Simulation summary

| Formula | Case | Theory | Remark | Bader charge of the O atom [e] |
|---|---|---|---|---|
| O interstitial in a stack of monoclinic HfO2(001) between two TaC(001) electrodes | in the electrode, 3.9 Å from interface 2, 7.5×10¹³ cm⁻² | HSE06 | one site in one model | -1.34 |